Simulation summary

r2SCAN predicts that Sc2W3O12 in Pbcn has an energy gain on self-trapping of an excess electron of 0.54 eV, a self-trapped electron level depth of 1.82 eV and an E_CBM − E_level for an electron self-trapped on tungsten of 1.82 eV.
r2SCAN predicts that pyrochlore Cd2Ta2O7 (remark: no self-trapped carrier was found) has an energy gain on self-trapping of an excess electron of 0.00 eV.
r2SCAN gives Ca7 F48 Ge7 Pb2 in R3, #146 an energy gain on self-trapping of an excess electron of 1.88 eV and a self-trapped electron level depth of 3.60 eV.
r2SCAN gives Be1 O6 V2 in C2, #5 an energy gain on self-trapping of an excess electron of 0.22 eV, a self-trapped electron level depth of 0.81 eV and an E_ST (electron localised on a metal or metalloid) of 0.22 eV.
r2SCAN gives cubic SnWO4 an energy gain on self-trapping of an excess electron of 1.11 eV, a self-trapped electron level depth of 2.45 eV and an E_ST (electron localised on a metal or metalloid) of 1.11 eV.
r2SCAN predicts that Ca2TiO4 in P21/c has an energy gain on self-trapping of an excess electron of 0.94 eV, a self-trapped electron level depth of 2.24 eV and an E_CBM − E_level for an electron self-trapped on titanium of 2.24 eV.
r2SCAN gives K2Mo2O7 in C2/m an energy gain on self-trapping of an excess electron of 0.63 eV, a self-trapped electron level depth of 1.53 eV and an E_CBM − E_level for an electron self-trapped on molybdenum of 1.53 eV.
r2SCAN+rVV10 gives K2SnCl4 in Cc an energy gain on self-trapping of an excess electron of 1.29 eV and a self-trapped electron level depth of 2.90 eV.
r2SCAN gives Mo3 O8 Zr1 in P-3m1, #164 an energy gain on self-trapping of an excess electron of 0.08 eV and a self-trapped electron level depth of 0.64 eV.
r2SCAN predicts that Ag2Au4Ga3Al3O12 in Pc (remark: no self-trapped carrier was found) has an energy gain on self-trapping of an excess electron of 0.00 eV.
r2SCAN predicts that K3 O13 Si2 Ta3 in P-62m, #189 has an energy gain on self-trapping of an excess electron of 0.12 eV and a self-trapped electron level depth of 0.87 eV.
r2SCAN gives F1 O4 P1 Sn1 in C2/c, #15 an energy gain on self-trapping of an excess electron of 0.43 eV, a self-trapped electron level depth of 2.10 eV and an E_CBM − E_level for an electron self-trapped on tin of 2.10 eV.